- intermetallic Zr2Co2Ga (Immm): DFT (r2SCAN) electrons per atom (filled shells, Ga 4p) 2.6, band centre from the Fermi level (filled shells, Ga 4p) -2.96 eV